First-principles data

PBEsol ΔSCF on r2SCAN+rVV10 geometries predicts that a C atom (bonded to 3 H and N; one of 6 alike) of intact adsorbed HfCp(NMe2)3 on hydroxyl-covered monoclinic HfO2(-111) with OH densities of 2.3 nm⁻² (terminal) and 2.3 nm⁻² (bridging) (areal coverage of 0.76 per square nanometer) (remark: its lab check passed, but had no case like this) has a core-level C 1s binding energy (from the vacuum level of the adsorbate-free surface, calibrated to one measured line) of 290.44 eV.
PBEsol ΔSCF on r2SCAN+rVV10 geometries predicts that a C atom (in a molecule with no bond to the surface; bonded to H, N and C; one of 2 alike) of intact adsorbed pyridine on amorphous SiO2 with 4.1 OH per nm² (coverage 0.69 per nm²) (remark: its lab check passed, but had no case like this; one small patch, and a learned potential made the glass; the surface is metastable, as it has a lower form) has a core-level C 1s binding energy (from the vacuum level of the adsorbate-free surface, calibrated to one measured line) of 291.30 eV.
RPBE ΔSCF on r2SCAN+rVV10 geometries predicts that a C atom (in C2H5; bonded to 2 H and C, and to 3 Mo of the surface) of reacted EtI (split into C2H5 (on Mo) and I (on Mo)) on Mo(110) (clean surface) (areal coverage of 0.89 per square nanometer) (remark: its lab check passed, but had no case like this; other products may be lower) has a core-level C 1s binding energy (from the Fermi level, calibrated to one measured line) of 284.72 eV.
PBEsol ΔSCF on r2SCAN+rVV10 geometries gives a C atom (bonded to 3 H and C; C-C 1.52 Å; one of 3 alike) of intact adsorbed W(NtBu)2(NMe2)2 on clean α-Al2O3(0001) (areal coverage of 0.73 per square nanometer) (remark: its lab check passed, but had no case like this) a core-level C 1s binding energy (from the vacuum level of the adsorbate-free surface, calibrated to one measured line) of 290.15 eV.
HSE06 ΔSCF on r2SCAN+rVV10 geometries gives a C atom (bonded to 2 H, C and Ga; C-C 1.53 Å, C-Ga 2.00 Å; one of 2 alike) of intact adsorbed GaEt3 on pristine p(2×2)-reconstructed Si(100) with buckled dimers (areal coverage of 0.85 per square nanometer) (remark: its lab check passed, but had no case like this; at best metastable, as a reacted form is lower) a core-level C 1s binding energy (from the vacuum level of the adsorbate-free surface, calibrated to one measured line) of 288.02 eV.
r2SCAN ΔSCF on r2SCAN+rVV10 geometries predicts that a C atom (bonded to H, N and C, and to Ru of the surface; one of 2 alike) of intact adsorbed pyridine on Ru(0001) (clean surface) (areal coverage of 0.99 per square nanometer) (remark: its lab check passed, but had no case like this) has a core-level C 1s binding energy (from the Fermi level, calibrated to one measured line) of 285.10 eV.